DFT results

## PdAl2 (space group Fm-3m), molybdenum replacing aluminum (Mo_Al), 1 out of 32
HSE06 results
density of states within about 0.4 eV of the Fermi energy: 0.340 states/eV per atom

## B2CS(110) surface (space group I-42d), film thickness 5.8 Å
HSE06 results
theoretical lowest direct bandgap: 2.184 eV

## Y2CF2, (11-20) film, ~7 Å thick, indexed on the ordered crystal's axes, outermost Y replaced by Lu
HSE06 results
theoretical lowest direct bandgap: 1.945 eV

## HfPt3Se8 (space group C2/m), sheet, 1 monolayer
r²SCAN+D3(BJ) results
enthalpy of formation: -0.59 eV atom⁻¹